First-principles data

We ran PBEsol on r2SCAN geometries on the Fe_C defect in W2C [P-31m, #162] (most stable of the symmetry-inequivalent sites, chemical-potential limits from the pure elements or the onset of spontaneous vacancies, other compounds neglected) (remark: not checked against measurements) and found that its solution energy of Fe under W-rich conditions, relative to bulk Fe is 3.30 eV and its solution energy of Fe under C-rich conditions, relative to bulk Fe is 3.51 eV.